According to vdW-DF2, a (1 0 0)-oriented monoclinic MnPd10 surface in C2/m (13.4 Å film) has a magnetization M of 0.5 μB per atom.
According to PBEsol, rhombohedral SrNiO3 in R-3m has a magnetization M of 0.2 μB per atom.